Computed values

compound	symmetry	system	functional	remark	result
monoclinic AuRb$_3$CsICl$_2$	Pm	-	r2SCAN+D3(BJ)-ATM	-	mean atomic volume 42 Å^3/atom
rhombohedral ScGa$_5$InSb$_7$	R3m	lattice parameters set to InGa$_5$AlSb$_7$ values	r²SCAN	-	average nearest-neighbor distance ⟨d$_{NN}$⟩ 2.658 Å; average distance from the Sc site to its 4 nearest neighbors 2.796 Å
rhombohedral InCu$_2$N	R$\bar{3}$m	-	r²SCAN	-	ρ 7.869 g/cm³; average nearest-neighbor distance ⟨d$_{NN}$⟩ 2.253 Å; lattice parameter a 3.155 Å; unit-cell parameter c 18.80 Å; average distance from the Cu site to its 3 nearest neighbors 2.059 Å
monoclinic Mg$_4$GeSe$_2$S$_3$	Cm	-	PET-OMAD-S (machine-learned potential)	-	polycrystalline shear modulus in the Voigt-Reuss-Hill approximation 44.82 GPa; Hill-averaged Young's modulus 110.3 GPa; highest Γ-point phonon frequency of the simulation cell 281.1 cm⁻¹; formation energy referenced to the I4 phases of Mg$_4$GeS$_5$ and Mg$_4$GeSe$_5$ 7.623 meV/atom; polycrystalline Poisson's ratio ν (Hill average) 0.231; longitudinal sound velocity v$_l$ (polycrystalline) 5.864 km/s
BeZn2Se3	P3m1	on the lattice of BeZn2S3	AK13	-	calculated minimum direct band gap 3.924 eV
trigonal GeSSe	P$\bar{3}$m1	lattice parameters set to HfSSe values	optB88-vdW	without LO-TO splitting	highest Γ-point phonon frequency 320 cm⁻¹
LaZrAu2Ge2	P-3m1	-	SevenNet-0 (machine-learned potential)	-	E$_{form}$ -0.8 eV per atom
triclinic NiSr$_2$BaS$_2$O$_2$	P1	-	vdW-DF-cx	doubtful: it includes the strain energy of another functional's geometry	E$_{form}$ -2.1 eV per atom
Gd3GaO	P-4m2	-	PBEsol	-	elastic constant C$_{44}$ 43.74 GPa; highest Γ-point phonon frequency of the simulation cell 432.4 cm⁻¹; largest atomic spin magnetic moment 6.904 μ_B; polycrystalline Poisson's ratio ν (Hill average) 0.253; longitudinal sound velocity v$_l$ (polycrystalline) 4.171 km/s; isotropic aggregate V$_S$ 2.399 km/s
monoclinic V$_3$Ti$_2$C$_4$	C2/m	-	SOGGA	-	density of electronic states g(E) within roughly 0.2 eV on either side of the Fermi level 0.411 states/eV per atom
CuAu-ordered AlCuSe$_2$	-	-	AFQMC	-	E$_{coh}$ 3.905 eV per atom
cubic Hf$_4$CF$_3$	Pm$\bar{3}$m	-	HSE06	without LO-TO splitting	highest Γ-point phonon frequency 434 cm⁻¹
orthorhombic LuYCsF$_7$	Amm2	-	PBEsol	doubtful	m$_h$* (harmonic average over directions) 5.833 m_0
orthorhombic Pd$_2$MoTa	Cmmm	-	r²SCAN	-	density of electronic states g(E) within roughly 0.2 eV on either side of the Fermi level 0.649 states/eV per atom; mean carrier speed at the Fermi energy 4.292 10⁵ m/s; free-carrier plasma energy averaged over all directions 5.353 eV; direction-averaged ρλ 9.689 10⁻¹⁶ Ω m²
rhombohedral AlSc$_2$Ga$_2$N$_5$	R3m	-	r²SCAN	-	ρ 5.442 g/cm³; average nearest-neighbor distance ⟨d$_{NN}$⟩ 2.136 Å; lattice parameter a 3.048 Å; unit-cell parameter c 37.13 Å; average distance from the Ga site to its 6 nearest neighbors 2.136 Å
hexagonal CdKP	P$\bar{6}$m2	-	rSCAN	-	mean atomic volume 28 Å^3/atom